Simulation summary

| Formula | Space group | Case | Method | Remark | Result |
|---|---|---|---|---|---|
| tetragonal magnesium germanium diarsenide (MgGeAs2) | I-42d, #122 | point defect Ta_Ge, 1 out of 8 | optB88-vdW | - | theoretical widest DOS gap near the Fermi level EF 0.641 eV; theoretical energy gap between occupied and unoccupied states 0.000 eV |
| rhombohedral CoI3 | R-3, #148 | ultrathin sheet, 1 ML | evGW0@r²SCAN | - | theoretical energy band gap 3.08 eV |
| Mg2MnO3 | C2/m | Li substituting for Mg, 1 in 8 | r2SCAN meta-GGA | - | substitutional energy 1.31 eV |
| monoclinic NiMn3P4 | Pm, #6 | - | SG4 | - | electronic DOS in a window of about ±0.4 eV centered on the Fermi energy 0.526 states/eV per atom |
| monoclinic CoNa2F2Cl2 | C2/m, #12 | point defect Se_Cl, 1 out of 8 | HSE06 hybrid DFT | doubtful: the moment doesn't fit the electron count, so bands are partly filled on this k-mesh | theoretical widest DOS gap near the Fermi level EF 2.974 eV; theoretical energy gap between occupied and unoccupied states 0.000 eV; total spin magnetic moment of the cell 12 Bohr magnetons; maximum site-projected spin moment 2.705 Bohr magnetons |
| YScO3 | R-3 | neutral Sc interstitial, 40-atom cell, from the pure elements | HSE06 hybrid DFT | doubtful: it includes the strain energy of another functional's geometry | defect formation enthalpy ΔHf 3.18 eV |
| tetragonal NpAsS | P4/nmm, #129 | (100) facet, slab thickness = 5.7 Å | DFT (PBEsol) | - | ⟨dNN⟩ 2.664 Å; z_max − z_min of the slab's atomic positions 3.835 Å; shortest interatomic distance 2.629 Å |
| Hf4C3N | - | (110) film, about 11 Å thick ({100} on the underlying cubic axes), with O for the outermost C | HSE06 hybrid DFT | - | electronic DOS in a window of about ±0.2 eV centered on the Fermi energy 0.345 states/eV per atom |
| monoclinic K2HOCl | P21/m, #11 | (100) facet, slab thickness = 12.1 Å | HSE06 hybrid DFT | - | E_vac − E_CBM 0.69 eV |
| ZnHf2N | - | (11-20)-oriented film, about 10 Å thick, orientation given in the ordered crystal's axes, with manganese in place of the outermost zinc | HSE06 hybrid DFT | - | net magnetization 0.39 Bohr magnetons per atom |
| monoclinic VMoTe4 | Cm, #8 | ultrathin sheet, N = 2 layers | rVV10 | doubtful | workfunction 4.93 eV |
| MgSe2 | C2/m | - | DFT (PBEsol) | - | shortest interatomic distance 2.409 Å |
| Ta2Sn | I4/mmm | (100) surface, 8.8 Å film | DFT (PBEsol) | - | theoretical energy band gap 0.00 eV |
| RuRhTe4 | P21/c | - | vdW-DF3-opt1 | - | electronic DOS in a window of about ±0.4 eV centered on the Fermi energy 0.530 states/eV per atom |
| monoclinic Nb2NiS4Se2 | C2/m, #12 | - | HSE03 | - | electronic DOS in a window of about ±0.2 eV centered on the Fermi energy 0.151 states/eV per atom |
| monoclinic Zn5Hg2S4Se3 | Cm, #8 | - | r2SCAN meta-GGA | - | theoretical widest DOS gap near the Fermi level EF 0.267 eV; theoretical energy gap between occupied and unoccupied states 0.267 eV |